First-principles data

Formula, Space group, Case, Theory, Computed smallest direct gap [eV]
triclinic C₅H₃ClN₂O₂, "P1, triclinic", P = 4 GPa, HSE06+D3(BJ), 3.669
cubic rubidium hexafluorotantalate(V) (RbTaF₆), "Fm3̄m, cubic", "ε_[111] = +1%, uniaxial", HSE06, 8.809
monoclinic InGaAl₄N₆, "Cm, monoclinic", -, PBEsol, 2.306
monoclinic Ba₂HgO₂Br₂, "C2/m, monoclinic", "[001] axis strained by +2.4%, remaining dimensions unchanged", PBEsol, 3.690
rhombohedral NaScBi₂O₆, "R3, rhombohedral", -, HSE06, 1.918
monoclinic Rb₂SnZn₂Te₄, "C2/m, monoclinic", -, HSEsol, 1.353
monoclinic selenium(IV) fluoride (SeF₄), "P2₁, monoclinic", P = 0.5 GPa, SCAN0, 6.771
cubic Rb₂AgAlCl₆, "Fm3̄m, cubic", -, HSE06, 3.733